Task: estimate the r2SCAN meta-GGA result for interstitial Zn in zinc-blende AlP (space group F-43m) (charge +2).
Answer: Zn–P distance to the 4 nearest P neighbors 2.39 angstrom, radial force constant kr between Zn and each of its 4 nearest P neighbours 3.8 eV/Å², Zn–Al distance to the 6 nearest Al neighbors 2.86 angstrom and radial force constant kr between Zn and each of its 6 nearest Al neighbours 1.8 eV/Å²